DFT results

According to r2SCAN meta-GGA, the (0001) facet of niobium vanadium carbide NbVC (P3m1, no. 156) has a specific surface energy of 2.61 J/m^2. According to r2SCAN meta-GGA, the (10-14) facet of ordered Mg0.5Hg0.5Te (R3m, no. 160) has a specific surface energy of 0.31 J/m^2.